Simulation summary

1. YbPdZn, (001)-oriented film, t ≈ 8 Å, outermost Yb atoms replaced with Ce: rev-vdW-DF2 (remark: 4f moments left out) degree of spin polarisation around E_F 67.80 %, largest atomic spin magnetic moment 0.997 μB
2. Co5Pd [P4/mmm], (110) surface, 5.4 Å film: PBEsol (remark: doubtful) degree of spin polarisation around E_F -72.60 %
3. MgSc3S [Pm-3m], Mn substituting for Mg, 1 in 8: r2SCAN degree of spin polarisation around E_F -3.51 %, total magnetic moment per cell 3.415 μB, largest atomic spin magnetic moment 4.180 μB
4. CrCu8(001) slab [I4/mmm], film thickness 3.6 Å: HSEsol (remark: doubtful) degree of spin polarisation around E_F -39.13 %
5. Cr2GaC MAX phase [P63/mmc], Mo substituting for Ga, 1 in 8: r2SCAN (remark: doubtful) degree of spin polarisation around E_F 40.00 %, largest atomic spin magnetic moment 2.320 μB
6. Sr2ZrAlO6 [Fm-3m], Ti_Zr center, 1 out of 4: HSEsol degree of spin polarisation around E_F -87.84 %, largest atomic spin magnetic moment 0.253 μB
7. CoNi2Cu2Al5 [P4mm]: r2SCAN (remark: doubtful) degree of spin polarisation around E_F -3.45 %
8. FeCoPt4Ni4(110) slab [P4mm], film thickness 3.8 Å: r2SCAN (remark: doubtful) degree of spin polarisation around E_F -51.93 %
9. CoCu5Al(11-20) slab [R3m], film thickness 3.8 Å: r2SCAN+rVV10 degree of spin polarisation around E_F -19.36 %, largest atomic spin magnetic moment 2.115 μB
10. cubic perovskite SrFeO3 [Pm-3m], Zr substituting for Sr, 12.5% Zr: r2SCAN (remark: doubtful) degree of spin polarisation around E_F 8.98 %
11. MnFe2PdNi2 [P4mm], (110) surface, 3.7 Å film: PBEsol (remark: doubtful) degree of spin polarisation around E_F -52.03 %
12. CrAl12, (001) film, about 8 Å thick, with Ga for the outermost Al: PBEsol degree of spin polarisation around E_F -10.18 %
13. Cd4FeOSe4 [I-4], neutral H_i center, 30 atoms/cell: r2SCAN degree of spin polarisation around E_F -84.88 %, total magnetic moment per cell 11.33 μB, largest atomic spin magnetic moment 3.348 μB
14. MnCu2Ga(110) slab [Fm-3m], film thickness 8.3 Å: PBEsol (remark: doubtful) degree of spin polarisation around E_F -20.74 %
15. Pt4Ni [C2/m]: SOGGA degree of spin polarisation around E_F -18.80 %, largest atomic spin magnetic moment 0.751 μB
16. MnRhSb [F-43m], (110) surface, 6.4 Å film: vdW-DF2 (remark: doubtful) degree of spin polarisation around E_F -8.60 %